First-principles data

H interstitial near the amorphous Al$_{2}$O$_{3}$/amorphous SiO$_{2}$ interface, 3.0 Å from interface 1 in a-Al$_{2}$O$_{3}$, bonded to 1 O for q = +1 and to 2 Al for q = -1 by HSE06 (remark: one site in one model; the H stays a proton, with its electrons on the stack's own atoms; this method missed its lab check) → A$_{iso}$(27Al) of the atom with the highest spin population, q = 0 493.5 MHz